Calculated properties

At the DFT (PBE) level, the (001) surface of rock-salt YAs [Fm-3m] (11.7 Å film) shows a density of states within about 0.2 eV of the Fermi level of 0.090 states/eV per atom.

According to DFT (PBE), a (110) film of RuAl (about 12 Å thick, with Mg for the outermost Al) has a density of states within about 0.2 eV of the Fermi level of 1.044 states/eV per atom.

At the DFT (PBEsol) level, the (10-10) facet of AlSc2 [P6_3/mmc] (4.2 Å thin film) shows a density of states within about 0.2 eV of the Fermi level of 1.419 states/eV per atom.

At the DFT (PBE) level, IrCuAl4 [I422] shows a density of states within about 0.2 eV of the Fermi level of 0.385 states/eV per atom.

At the DFT (PBE) level, the (010) surface of Fe3Co [Cmmm] (4.0 Å film) shows a density of states within about 0.2 eV of the Fermi level of 1.004 states/eV per atom, a spin polarisation near the Fermi level of -56.18 % and a largest spin moment on one atom of 2.721 μB.

According to DFT (PBE), the (100) facet of Ni2RuSi6 [I4/mmm] (5.8 Å thin film) has a density of states within about 0.2 eV of the Fermi level of 0.461 states/eV per atom.

At the DFT (PBE) level, the (110) facet of NiVSi [F-43m] (3.9 Å thin film) (remark: doubtful) shows a density of states within about 0.2 eV of the Fermi level of 0.392 states/eV per atom and a spin polarisation near the Fermi level of 64.63 %.

According to rev-vdW-DF2, AuPd [Pm-3m] (remark: doubtful) has a density of states within about 0.2 eV of the Fermi level of 0.652 states/eV per atom.

At the DFT (PBEsol) level, a (11-20) film of NiAs (about 7 Å thick) shows a density of states within about 0.2 eV of the Fermi level of 0.645 states/eV per atom.

According to DFT-LDA, the (11-20) facet of ZnNiSe2 [R-3m] (5.4 Å thin film) has a density of states within about 0.2 eV of the Fermi level of 0.736 states/eV per atom.

According to PBE+D3(BJ), a 2D form of VTaS5 [Pmm2] (1-layer slab) has a density of states within about 0.2 eV of the Fermi level of 0.251 states/eV per atom.

At the DFT (PBEsol) level, the (111) surface of L12 LaTl3 [Pm-3m] (5.5 Å film) shows a density of states within about 0.2 eV of the Fermi level of 0.667 states/eV per atom.

At the r2SCAN meta-GGA level, a (100)-oriented film of CoRuGeSi (about 14 Å thick, orientation given in the ordered crystal's axes, with palladium in place of the outermost germanium) shows a density of states within about 0.2 eV of the Fermi level of 0.363 states/eV per atom, a spin polarisation near the Fermi level of -8.04 % and a largest spin moment on one atom of 1.661 μB.

According to r2SCAN meta-GGA, the (010) facet of NiSi [Pmmn] (8.2 Å thin film) has a density of states within about 0.2 eV of the Fermi level of 0.268 states/eV per atom.

According to r2SCAN meta-GGA, the (100) facet of Ru2ThGe2 [I4/mmm] (8.5 Å thin film) has a density of states within about 0.2 eV of the Fermi level of 0.637 states/eV per atom.

According to revPBE, PtSSe [P-3m1] (remark: doubtful) has a density of states within about 0.2 eV of the Fermi level of 0.153 states/eV per atom.

According to DFT (PBEsol), a (10-10) film of NbN (about 10 Å thick, with Ta for the outermost Nb) has a density of states within about 0.2 eV of the Fermi level of 0.458 states/eV per atom.

According to DFT (PBEsol), a (100) film of TaGa3 (about 10 Å thick) has a density of states within about 0.2 eV of the Fermi level of 0.430 states/eV per atom.

At the DFT (PBEsol) level, a (001)-oriented film of IrBa2O4 (thickness: approx. 13 Å, indexing: ordered cell) shows a density of states within about 0.2 eV of the Fermi level of 0.493 states/eV per atom.

At the DFT (PBEsol) level, a (11-20)-oriented film of CuNi (t_film ≈ 7 Å, surface ∥ parent {110}_cubic, outermost Cu → Pt) shows a density of states within about 0.2 eV of the Fermi level of 1.304 states/eV per atom, a spin polarisation near the Fermi level of -66.65 % and a largest spin moment on one atom of 0.720 μB.

According to r2SCAN+SOC, the (11-20) facet of WC-type TaC (7.6 Å thin film) (remark: doubtful) has a density of states within about 0.2 eV of the Fermi level of 0.328 states/eV per atom.

At the DFT (PBE) level, the (010) facet of orthorhombic Mo2C (12.1 Å thin film) shows a density of states within about 0.2 eV of the Fermi level of 0.659 states/eV per atom.

At the PBE+D3(BJ) level, a 2D form of PtVSe2Te2 [Cm] (1-layer slab) shows a density of states within about 0.2 eV of the Fermi level of 0.479 states/eV per atom, a spin polarisation near the Fermi level of 54.08 % and a largest spin moment on one atom of 0.952 μB.

According to rVV10, the (001) facet of face-centered cubic Cu (10.9 Å thin film) has a density of states within about 0.2 eV of the Fermi level of 0.305 states/eV per atom.